Simulation summary

compound	space group	system	experiment	method	remark	computed band gap [eV]
Y3Sc2InN6	Cmmm	(010) surface, 21.3 Å film	-	HSEsol	-	1.29
Ga2BAs2Sb	Imm2	(100) surface, 5.8 Å film	-	DFT-HSE06	-	0.77
LaYRuCu	F-43m	(110) surface, 7.3 Å film	-	HSEsol+SOC	-	0.00
orthorhombic TiAl3	Fmmm, #69	-	TiAl3 (phase not stated): band gap 0 eV (metallic, no gap)	r²SCAN+SOC	-	0.00
cubic In3Sn	Pm-3m, #221	(111)-oriented surface, 5.4 Å film	bulk In3Sn (I4/mmm): band gap 0 eV (a metal, no gap)	DFT-HSE06	-	0.00
hexagonal Sc3Pd2Zn3	P-62m, #189	-	-	DFT-HSE06	-	0.00
rhombohedral ordered Ga0.5Al0.5Bi	R3m, #160	(11-20)-oriented surface, 4.5 Å film	-	HISS	-	1.47
Ru2Ir3Co2	C2/m	(100) surface, 13.0 Å film	-	PBEsol+DMFT	-	0.00
rhombohedral Li4BaBi2	R-3m, #166	(10-10)-oriented surface, 7.0 Å film	-	vdW-DF3-opt1	doubtful: the cells may differ in a second way, such as a distortion that only some of them made, so their differences needn't come from the stated change	0.00
orthorhombic Ti6CO2	Pnnm, #58	(001)-oriented surface, 13.3 Å film	-	HISS	-	0.00
In2Sn5	Immm	(100) surface, 8.5 Å film	-	DFT-HSE06	-	0.00
monoclinic Ni8Ga2Sb	C2/m, #12	(001)-oriented surface, 10.9 Å film	-	DFT-HSE06	-	0.00
SiGeO4	Cmmm	(010) surface, 9.2 Å film	-	HSE06@PBE	-	3.89
BeZn2Se2Te	P3m1	(11-20) surface, 4.0 Å film	-	DFT-HSE06	-	3.62
monoclinic ZrPt2S2Se4	Cm, #8	2D sheet, 4 layers	-	HSE06+D3	-	1.29
cubic Fr2ScAgCl6	Fm-3m, #225	-	-	TPSS	-	3.44
orthorhombic Cu2ZnSnS2Te2	Fmm2, #42	-	-	DFT-PBEsol	-	0.00
tetragonal LaRhPdSbAs	P4/nmm, #129	(100)-oriented surface, 4.5 Å film	-	DFT-HSE06	-	0.00
tetragonal La2Rh2Au	P4/mbm, #127	-	-	r²SCAN+D3(BJ)	-	0.00
monoclinic AgZnGaSe3	Cm, #8	-	-	DFT-HSE06	-	1.06
orthorhombic FeCu2Al4	Fmmm, #69	-	-	vdW-DF-cx	-	0.00
hexagonal Li3As	P63/mmc, #194	-	-	evGW0@r²SCAN	-	1.39
monoclinic Hg3ZrSe2Br6	P21/c, #14	-	-	DFT-HSE06	-	3.09
orthorhombic Al2NAs	Pmn21, #31	-	-	DFT-r2SCAN	-	0.00